Simulation summary

Calculations on one Kr atom in amorphous GeS2 (at one cell's bottleneck, in a ring of 12 Ge and 12 S atoms, centred 2.74 Å from the nearest atom of the undisturbed glass, closest contact Kr to S 3.21 Å) with r²SCAN+rVV10 (remark: a learned potential made the glass) yield a length of the jump through the saddle point of 3.9 angstrom, a largest net atomic displacement in the glass network on barrier crossing of 0.3 angstrom, a diffusion barrier of that individual hop from its less stable site, with coarser settings of 0.28 eV and a single-jump Ea from the more stable side (coarser settings) of 0.36 eV.
Calculations on one triplet O2 molecule in amorphous TiSi2O6 (at one cell's bottleneck, in a ring of 3 Ti, 3 Si and 6 O atoms, centred 2.09 Å from the nearest atom of the undisturbed glass, closest contact O to O 2.54 Å) with r²SCAN+rVV10 (remark: a learned potential made the glass; the search can miss sites where the gas takes an electron or reacts) yield a length of the jump through the saddle point of 6.9 angstrom, a largest net atomic displacement in the glass network on barrier crossing of 0.1 angstrom, a diffusion barrier of that individual hop from its less stable site, with coarser settings of 0.86 eV and a single-jump Ea from the more stable side (coarser settings) of 1.04 eV.
With r²SCAN+rVV10, we obtain for one He atom in vitreous MgSiO3 (at one cell's bottleneck, in a ring of 3 Mg, 1 Si and 4 O atoms, centred 2.02 Å from the nearest atom of the undisturbed glass, closest contact He to O 2.15 Å) (remark: a learned potential made the glass) a length of the jump through the saddle point of 3.9 angstrom, a largest net atomic displacement in the glass network on barrier crossing of 0.3 angstrom, a diffusion barrier of that individual hop from its less stable site, with coarser settings of 0.07 eV and a single-jump Ea from the more stable side (coarser settings) of 0.74 eV.